Computed values

formula	case	theory	remark	E_kin,slab(t = 0.8 fs) [eV]	E_kin,slab(t = 5 fs) [eV]	E_kin,slab(t = 9.2 fs) [eV]	E_kin,slab(t = 13.5 fs) [eV]	E_kin,slab(t = 18 fs) [eV]	E_kin,slab(t = 22.7 fs) [eV]
silicon (111) capped with CH₃, one group per top silicon atom	one impact of a neutral 50 eV Ar atom, incident along the normal, on a line that passes 1.03 Å from H 2.3 Å above the top and 1.30 Å from H 2.3 Å above the top, slab temperature 0 K, depth below the host's uppermost atom (above it counts as negative)	r²SCAN molecular dynamics	one trajectory, not a mean	0.00	0.00	0.06	0.90	3.14	5.79